Simulation summary

alpha-nickel(II) pyrophosphate / r²SCAN+U / mass density 4.09 g/cm3 / energy above the convex hull of competing phases -11 meV per atom [lab value: Ni2P2O7 (β, C2/m): density 4.1698 g/cm³ (single crystal, 853 K, X-ray density, high-temperature Weissenberg X-ray)]